Calculated properties

r2SCAN molecular dynamics gives one impact of a neutral 5 eV H atom on monolayer of WSe2 (incident along the normal, on a line that passes 0.51 Å from Se at the top and 1.48 Å from W 1.7 Å below the top, slab at 0 K, depths below the host's highest atom, negative above it) (remark: one trajectory, not a mean) a projectile nearest-neighbour distance after 11.4 fs of 1.88 angstrom, a projectile nearest-neighbour distance after 13.5 fs of 1.81 angstrom, a projectile nearest-neighbour distance after 17.6 fs of 1.80 angstrom, a projectile nearest-neighbour distance after 21.7 fs of 2.54 angstrom, a projectile nearest-neighbour distance after 25.8 fs of 2.94 angstrom and a projectile nearest-neighbour distance after 29.9 fs of 3.23 angstrom.
r2SCAN molecular dynamics predicts that one impact of a neutral 25 eV He atom on Si(100)-2×1 fully covered by Br-Si-Si-Br dimers (incident along the normal, aimed at a point 0.1 Å from the highest Si atom, on a line that passes 0.77 Å from Br 2.1 Å above the top and 0.10 Å from Si at the top, slab at 0 K, depths below the host's highest atom, negative above it) (remark: one trajectory, not a mean) has a projectile nearest-neighbour distance after 11.2 fs of 1.73 angstrom, a projectile nearest-neighbour distance after 13.3 fs of 1.63 angstrom, a projectile nearest-neighbour distance after 35.7 fs of 1.63 angstrom, a projectile nearest-neighbour distance after 57.4 fs of 2.12 angstrom, a projectile nearest-neighbour distance after 82.3 fs of 1.92 angstrom and a projectile nearest-neighbour distance after 103.3 fs of 3.02 angstrom.
r2SCAN molecular dynamics predicts that one impact of a neutral 50 eV Ar atom on bare Cu(111) slab (incident at 75° from the normal, on a line that passes 1.68 Å from Cu at the top and 0.98 Å from Cu at the top, slab at 0 K, depths below the host's highest atom, negative above it) (remark: one trajectory, not a mean) has a projectile nearest-neighbour distance after 0.8 fs of 4.06 angstrom, a projectile nearest-neighbour distance after 5 fs of 3.99 angstrom, a projectile nearest-neighbour distance after 9.2 fs of 3.86 angstrom, a projectile nearest-neighbour distance after 13.4 fs of 3.62 angstrom, a projectile nearest-neighbour distance after 17.6 fs of 3.47 angstrom and a projectile nearest-neighbour distance after 21.8 fs of 3.34 angstrom.
r2SCAN molecular dynamics gives one impact of a neutral 35 eV Ar atom on fluorinated monoclinic HfO2(-111) with 18.3 × 10¹⁴ F atoms/cm² (incident along the normal, aimed at a point 0.1 Å from the highest atom, which is F, on a line that passes 0.08 Å from F 1.8 Å above the top and 0.69 Å from Hf at the top, slab at 0 K, depths below the host's highest atom, negative above it) (remark: one trajectory, not a mean) a projectile nearest-neighbour distance after 1 fs of 3.22 angstrom, a projectile nearest-neighbour distance after 6 fs of 2.57 angstrom, a projectile nearest-neighbour distance after 11 fs of 1.94 angstrom, a projectile nearest-neighbour distance after 16.6 fs of 1.45 angstrom, a projectile nearest-neighbour distance after 19.4 fs of 1.43 angstrom and a projectile nearest-neighbour distance after 42.1 fs of 2.76 angstrom.
r2SCAN molecular dynamics predicts that one impact of a neutral 15 eV Ar atom on bare (100) face of Ge with tilted dimers in p(2×2) periodicity (incident along the normal, aimed at a point 0.1 Å from the highest Ge atom, on a line that passes 0.10 Å from Ge at the top and 1.87 Å from Ge 1.6 Å below the top, slab at 0 K, depths below the host's highest atom, negative above it) (remark: one trajectory, not a mean) has a projectile nearest-neighbour distance after 76.1 fs of 3.81 angstrom.
r2SCAN molecular dynamics gives one impact of a neutral 35 eV Ar atom on a-Si3N4 with F and NH after structural rearrangement (incident along the normal, aimed at a point 0.1 Å from the highest Si atom, on a line that passes 0.69 Å from F 0.6 Å above the top and 0.10 Å from Si 0.8 Å below the top, slab at 0 K, depths below the host's highest atom, negative above it) (remark: one trajectory, not a mean; a learned potential made the glass) a projectile nearest-neighbour distance after 33.1 fs of 1.98 angstrom, a projectile nearest-neighbour distance after 48.8 fs of 2.13 angstrom, a projectile nearest-neighbour distance after 84.1 fs of 2.56 angstrom, a projectile nearest-neighbour distance after 99.6 fs of 2.51 angstrom, a projectile nearest-neighbour distance after 115.3 fs of 2.75 angstrom and a projectile nearest-neighbour distance after 145.9 fs of 3.55 angstrom.
r2SCAN molecular dynamics gives one impact of a neutral 25 eV Ar atom on adsorbate-free TiN(100) (incident along the normal, on a line that passes 0.63 Å from N at the top and 1.49 Å from Ti 0.2 Å below the top, slab at 0 K, depths below the host's highest atom, negative above it) (remark: one trajectory, not a mean) a projectile nearest-neighbour distance after 41.2 fs of 1.99 angstrom, a projectile nearest-neighbour distance after 77.6 fs of 2.74 angstrom, a projectile nearest-neighbour distance after 99.6 fs of 2.89 angstrom, a projectile nearest-neighbour distance after 118.6 fs of 2.75 angstrom, a projectile nearest-neighbour distance after 149.9 fs of 2.98 angstrom and a projectile nearest-neighbour distance after 164.5 fs of 3.50 angstrom.
r2SCAN molecular dynamics predicts that one impact of a neutral 15 eV Ar atom on isolated h-BN monolayer (incident along the normal, on a line that passes 0.71 Å from B at the top and 0.73 Å from N at the top, slab at 0 K, depths below the host's highest atom, negative above it) (remark: one trajectory, not a mean) has a projectile nearest-neighbour distance after 95.3 fs of 2.84 angstrom and a projectile nearest-neighbour distance after 122.4 fs of 3.91 angstrom.
r2SCAN molecular dynamics gives one impact of a neutral 25 eV Ar atom on α-cristobalite SiO2(101) with 4.9 single silanols per nm², after adding 2.5 HCl per nm² (incident along the normal, aimed at a point 0.1 Å from the highest Si atom, on a line that passes 1.16 Å from H 0.5 Å above the top and 0.81 Å from O 0.1 Å below the top, slab at 0 K, depths below the host's highest atom, negative above it) (remark: one trajectory, not a mean) a projectile nearest-neighbour distance after 34.6 fs of 2.13 angstrom, a projectile nearest-neighbour distance after 44.6 fs of 1.97 angstrom, a projectile nearest-neighbour distance after 97.8 fs of 3.10 angstrom, a projectile nearest-neighbour distance after 158 fs of 3.11 angstrom, a projectile nearest-neighbour distance after 242.2 fs of 2.79 angstrom and a projectile nearest-neighbour distance after 305.1 fs of 3.65 angstrom.
r2SCAN molecular dynamics gives one impact of a neutral 15 eV Ar atom on adsorbate-free MgO(100) (incident along the normal, on a line that passes 1.09 Å from O at the top and 1.11 Å from Mg at the top, slab at 0 K, depths below the host's highest atom, negative above it) (remark: one trajectory, not a mean) a projectile nearest-neighbour distance after 74.7 fs of 2.43 angstrom, a projectile nearest-neighbour distance after 104.7 fs of 2.50 angstrom, a projectile nearest-neighbour distance after 122.7 fs of 2.52 angstrom, a projectile nearest-neighbour distance after 136.8 fs of 2.86 angstrom, a projectile nearest-neighbour distance after 151.4 fs of 3.37 angstrom and a projectile nearest-neighbour distance after 166 fs of 4.00 angstrom.
r2SCAN molecular dynamics gives one impact of a neutral 50 eV Ar atom on p(2×2) buckled-dimer model of the bare Si0.5Ge0.5(100) surface (incident along the normal, aimed at a point 0.1 Å from the highest Si atom, on a line that passes 0.10 Å from Si 0.9 Å below the top and 1.97 Å from Ge 3.1 Å below the top, slab at 0 K, depths below the host's highest atom, negative above it) (remark: one trajectory, not a mean) a projectile nearest-neighbour distance after 0.8 fs of 3.87 angstrom, a projectile nearest-neighbour distance after 5 fs of 3.29 angstrom, a projectile nearest-neighbour distance after 9.2 fs of 2.64 angstrom, a projectile nearest-neighbour distance after 13.4 fs of 2.00 angstrom, a projectile nearest-neighbour distance after 17.9 fs of 1.42 angstrom and a projectile nearest-neighbour distance after 20.1 fs of 1.33 angstrom.
r2SCAN molecular dynamics predicts that one impact of a neutral 25 eV Kr atom on single-layer MoS2 nanosheet (incident along the normal, on a line that passes 1.44 Å from S at the top and 1.89 Å from S at the top, slab at 0 K, depths below the host's highest atom, negative above it) (remark: one trajectory, not a mean) has a projectile nearest-neighbour distance after 95 fs of 2.48 angstrom, a projectile nearest-neighbour distance after 167.2 fs of 2.42 angstrom, a projectile nearest-neighbour distance after 186 fs of 2.63 angstrom, a projectile nearest-neighbour distance after 201.9 fs of 3.04 angstrom and a projectile nearest-neighbour distance after 231.7 fs of 3.73 angstrom.
r2SCAN molecular dynamics predicts that one impact of a neutral 50 eV Ar atom on unterminated α-Al2O3(0001) (incident along the normal, aimed at a point 0.1 Å from the highest Al atom, on a line that passes 0.10 Å from Al at the top and 1.61 Å from O 0.1 Å below the top, slab at 0 K, depths below the host's highest atom, negative above it) (remark: one trajectory, not a mean) has a projectile nearest-neighbour distance after 52.3 fs of 2.47 angstrom, a projectile nearest-neighbour distance after 75.3 fs of 2.82 angstrom, a projectile nearest-neighbour distance after 94.5 fs of 3.14 angstrom, a projectile nearest-neighbour distance after 112.3 fs of 3.45 angstrom and a projectile nearest-neighbour distance after 129.6 fs of 4.12 angstrom.